compound	functional	remark	mass density (ρ) [g/cm³]	tensile modulus [GPa]	average number of nearest neighbors per cation	mean bond length ⟨d⟩ [Å]	E_form [eV per atom]
non-crystalline lanthanum oxynitride (N/(N+O) = 0.21)	r²SCAN+rVV10	a learned potential made the glass	6.026	67.0	5.71	2.446	-3.09